Simulation summary

r²SCAN run on monoclinic intermetallic MgTiAu₆ (C2/m) finished: ρ × λ (worst axis) = 31.3 ×10⁻¹⁶ Ω m²
r²SCAN run on Y2C2Se (C2/c) finished: Re(ε) at 633 nm = 2.0, Im(ε) at 633 nm = 3.9